Computed values

a substitutional Zn atom in the top layer of W(100) was studied in BEEF-vdW on rescaled rev-vdW-DF2 geometries (remark: the same calculation in rev-vdW-DF2 missed its lab check on pure metals; a whole plane shifted sideways, so it may depend on the slab's size), where its Zn_W defect formation energy with chemical potentials from solid Zn and solid W equals -0.96 eV and its E_segr from a like site at 4.6 Å depth to this site (negative if exothermic) equals -2.44 eV.
substitutional Ru at a site 2.2 Å below the Ti(0001) surface was studied in r2SCAN+rVV10 on rescaled rev-vdW-DF2 geometries (remark: the same calculation in rev-vdW-DF2 missed its lab check on pure metals; magnetic, but relaxed without spin; run without spin, though it may be magnetic; a whole plane shifted sideways, so it may depend on the slab's size), where its Ru_Ti defect formation energy with chemical potentials from solid Ru and solid Ti equals -0.59 eV and its E_segr from a like site at 4.5 Å depth to this site (negative if exothermic) equals -0.09 eV.
a substitutional Hf atom in the top layer of Pd(111) was studied in RPBE on rescaled rev-vdW-DF2 geometries (remark: the same calculation in rev-vdW-DF2 missed its lab check on pure metals), where its Hf_Pd defect formation energy with chemical potentials from solid Hf and solid Pd equals -3.37 eV and its E_segr from a like site at 4.5 Å depth to this site (negative if exothermic) equals 0.70 eV.
Sc in place of one Ni atom 4.2 Å below the Al/Ni-terminated NiAl(110) surface was studied in RPBE on rescaled rev-vdW-DF2 geometries (remark: the same calculation in rev-vdW-DF2 missed its lab check on pure metals), where its energy to replace one nickel atom with scandium, using solid scandium and ferromagnetic solid nickel as reservoirs equals 1.86 eV.